Computed values

The (001) face of rocksalt zirconium(III) nitride (space group Fm-3m) (13.7 Å thick) was studied in r2SCAN+SOC, where its vacuum work function equals 2.1 eV. Experiment gives ZrN (Fm-3m) a work function of 3.9 eV.
Within DFT (LDA), the (100) face of CaPd2Si2 (space group I4/mmm) (8.3 Å thick) is found to have a vacuum work function of 4.1 eV.
Within DFT (PBEsol), a slab model of the (001) surface of lutetium(III) nitride (LuN) (thickness ~10 Å, La replacing the outermost Lu atoms) (remark: doubtful) is found to have a vacuum work function of 1.0 eV.
The (100) face of PtNiSi2 (space group Pmn2_1) (7.0 Å thick) was studied in DFT (PBE), where its vacuum work function equals 4.8 eV.
A two-dimensional structure of GeSb2Se2Te2 (space group R3m) (thickness of 2 layers) was studied in DFT (LDA) (remark: doubtful), where its vacuum work function equals 5.5 eV.
Within DFT (r2SCAN), the (110) face of HfTiGe2Si2 (space group F222) (6.5 Å thick) is found to have a vacuum work function of 4.7 eV.
Within DFT (PBE), the (11-20) face of NiCoPd (space group P3m1) (3.9 Å thick) is found to have a vacuum work function of 4.6 eV.
A two-dimensional structure of titanium disulphide (TiS2) (space group P-3m1) (1 layer thick) was studied in DFT (LDA), where its vacuum work function equals 6.0 eV.